Simulation summary

V_O with 2 added H near the a-HfO₂/a-In₂O₃ interface, 0.6 Å from interface 1 on the amorphous In₂O₃ side by DFT-r2SCAN (remark: one site in one model; one charge is only metastable; the passivant doesn't stay bonded at the defect; includes a wider rearrangement of the stack; the same calculation in HSE06 missed its lab check) → transition level above valence band of amorphous In2O3 (+4/+3) 3.63 eV